Relaxed structures from a DFT study of the aqueous cleavage of the Si-Si bond of SiH(SiH3)2-SiH3 (a cluster model of silicon) by water; no further explicit waters

They can include metastable forms and fragments. Learned potentials proposed many of the starting structures.

The reactants' complex (12 H, 1 O and 4 Si atoms, singlet), relaxed in B3LYP-D4 in a continuum of water:
17
pbc="F F F"
Si -0.893 1.835 -1.07
Si -1.242 -0.064 0.263
Si -0.576 -1.989 -0.902
Si -0.041 0.131 2.269
O 3.152 0.216 -0.714
H -1.342 3.065 -0.363
H 0.553 1.971 -1.383
H -1.645 1.726 -2.349
H -2.695 -0.174 0.581
H -0.75 -3.207 -0.067
H -1.37 -2.151 -2.149
H 0.86 -1.878 -1.274
H -0.226 -1.074 3.12
H 1.41 0.276 1.972
H -0.483 1.325 3.036
H 2.745 0.418 0.143
H 2.544 -0.426 -1.113

The products' complex (12 H, 1 O and 4 Si atoms, singlet), relaxed in B3LYP-D4 in a continuum of water:
17
pbc="F F F"
Si 1.525 -0.238 1.647
Si 1.591 0.504 -0.592
Si -0.197 1.941 -1.142
Si -2.238 -1.37 0.319
O 1.689 -0.785 -1.659
H 2.862 -0.739 2.067
H 1.134 0.879 2.548
H 0.548 -1.346 1.814
H 2.862 1.247 -0.797
H -0.436 2.908 -0.038
H 0.114 2.704 -2.381
H -1.448 1.173 -1.377
H -2.422 -2.514 1.245
H -3.48 -1.158 -0.464
H -1.929 -0.147 1.098
H 0.939 -1.4 -1.683
H -1.116 -1.661 -0.606
